| Compound | Space group | Method | Formation energy from the elements [eV/atom] | lab value |
|---|---|---|---|---|
| TlV2S4 | Imm2 | DFT-r2SCAN | -0.99 | - |
| Cs2Pb3S4 | Ibam | r2SCAN+rVV10 | -0.84 | - |
| Y2CoCrO6 | P21/c | DFT-r2SCAN | -2.91 | - |
| CuSbSCl2 | Cmcm | HSE06+D3 | -0.63 | - |
| Ca2TiTaO6 | P21/m | r2SCAN+U | -3.39 | - |
| Si2As2Te | Cc | DFT-r2SCAN | -0.03 | - |
| Ba2CuFeO6 | P4/mmm | DFT-r2SCAN | -1.84 | - |
| NiReF6 | R-3 | PBE+U | -2.36 | - |
| Cs2HgSiTe4 | I-42m | r2SCAN+rVV10 | -0.68 | - |
| CsU2O6 | Imma | r2SCAN+U | -3.19 | Cs2U4O12 (α): formation enthalpy -5571.8 kJ/mol (298.15 K, solution calorimetry cycle) |
| MnGeF6 | Fm-3m | r2SCAN+U+rVV10 | -2.79 | - |
| nickel germanide | P4/nmm | DFT-r2SCAN | -0.14 | - |
| PdCrCl6 | C2 | r2SCAN+U | -0.98 | - |
| Th2SiTe2 | R-3m | r2SCAN+rVV10 | -1.04 | - |
| Ca6HgPbO2 | Fm-3m | DFT-r2SCAN | -1.61 | - |
| V3Re4Si | Im-3m | DFT-r2SCAN | -0.38 | - |
| CsBaAlF6 | P3m1 | DFT-HSE06 | -3.66 | - |
| half-Heusler LiMgBi | F-43m | DFT-r2SCAN | -0.54 | - |
| GaCrO2 | R-3m | r2SCAN+U | -1.84 | - |
| cesium chlorate | R3m | DFT-HSE06 | -0.70 | formation enthalpy -407 kJ/mol (hexagonal) |
| Zn3Al2CrO8 | C2/m | r2SCAN+U | -2.40 | - |
| CrMoO4F4 | Amm2 | r2SCAN+rVV10 | -2.23 | - |
| LiNi2O2F | P4/nmm | r2SCAN+U | -1.85 | - |
| FeTiO3 | P1 | r2SCAN+U | -2.55 | FeTiO3 (ilmenite, R-3): formation enthalpy -1236.6 kJ/mol (298.15 K) |
| KHF2 | Cmc21 | DFT-r2SCAN | -2.42 | KHF2 (α, I4/mcm): formation enthalpy -221.72 kcal/mol, or -2.4037 eV/atom (298 K) |
| Rb2LiYP2 | P-4m2 | r2SCANh | -0.96 | - |
| YMn2O4 | P-1 | DFT-r2SCAN | -2.67 | - |
| K2FeBr4 | I-42m | r2SCAN+U+rVV10 | -1.36 | - |
| molybdenum trichloride | R-3 | r2SCAN+rVV10 | -1.27 | MoCl3 (phase not stated): formation enthalpy -392.9 kJ/mol (298 K) |
| MnVO3 | P-1 | r2SCAN+U+rVV10 | -2.33 | - |
| MgMnVTe3 | Amm2 | DFT-r2SCAN | -0.72 | - |
| La2CoScO6 | P21/c | DFT-PBE | -2.86 | - |